When ScGe2BiTe5 in P3m1 is calculated with B1WC, the computed electronic band gap is 1.22 eV.
We ran BEEF-vdW on Al6 Co1 La1 in P4/mmm and found that its computed electronic band gap is 0.00 eV.
When C1 Ga1 Ti2 in R3m (-2% uniaxial strain along [1-100]) is calculated with HISS+SOC, the computed electronic band gap is 0.00 eV.
We ran optB86b-vdW on Cu4 La2 P3 in I-4m2 and found that its computed electronic band gap is 0.00 eV.
We ran optPBE-vdW on As3 Bi1 La4 Mg4 O2 in Amm2 and found that its computed electronic band gap is 0.00 eV.
We ran GGA-PBEsol on Cr1 F2 Sn2 Te2 in P-4m2 (+4.5% biaxial strain in the (001) plane) (remark: not the ground state) and found that its computed electronic band gap is 0.00 eV.
We ran HISS on Li<sub>4</sub>FeN<sub>2</sub> (lithium nitridoferrate(II)) in Immm (remark: doubtful: this method may have relaxed the cell to another structure than the given one) and found that its computed electronic band gap is 0.00 eV.
We ran mBJ on W3MoO12 in I4mm (+2% biaxial strain in the (110) plane, other dimensions held) (remark: doubtful: the run may have ended in a false, metastable or unconverged electronic or spin state) and found that its computed electronic band gap is 1.25 eV.